Task: estimate the r²SCAN+rVV10 result for a P atom (bonded to 3 H, and to Ni of the surface) of intact adsorbed PH3 on pristine (010) facet of Pnma NiSi (smallest lattice constant b) (areal coverage of 0.89 per square nanometer) (remark: the thin slab distorts; the surface is metastable, as it has a lower form; at best metastable, as a reacted form is lower).
Answer: shortest P–H bond 1.41 Å, length of the longest phosphorus–hydrogen bond 1.42 Å, P–Ni bond length to the surface 2.18 Å and z − z(top heavy atom of the adsorbate-free surface) 2.3 Å